First-principles data

Within r²SCAN+rVV10, a free-standing (111) slab of polar orthorhombic (Pca21) HfO2 with 5 cation layers (polar c axis, coverage of 1 H2O per 45 Å² on each face) (remark: not checked against measurements) is found to have a polar displacement ratio u_mid/u_bulk (mid-film component along u_bulk) of 73 %, a magnitude of the in-plane relative cation–anion displacement in the middle of the slab of 0.211 Å and a mid-film polar displacement δ_z (cations relative to anions, z toward the positive face) of 0.068 Å.
a free-standing (110) slab of polar orthorhombic (Pca21) ZrO2 with 16 cation layers (uncapped clean surfaces, c-axis polar) was studied in r²SCAN+rVV10 (remark: not checked against measurements), where its polar displacement ratio u_mid/u_bulk (mid-film component along u_bulk) equals 100 %, its magnitude of the in-plane relative cation–anion displacement in the middle of the slab equals 0.290 Å and its magnitude of the out-of-plane cation–anion polar displacement at the film center equals 0.000 Å.